DFT results

At the r2SCAN+rVV10 level, Sr5Si2P in I4/mcm shows a density of 3.57 g/cm³, an energy above competing phases of 29 meV/atom, a cohesive energy of 3.57 eV/atom and a states at Fermi level of 0.03 per eV per atom.
At the r2SCAN+rVV10 level, the (112) face of tetragonal BeCu₂SiS₄ in No. 82 (remark: from the mean of two faces 0.9 eV apart) shows a semilocal ionisation energy of 6.37 eV and a semilocal electron affinity of 4.26 eV.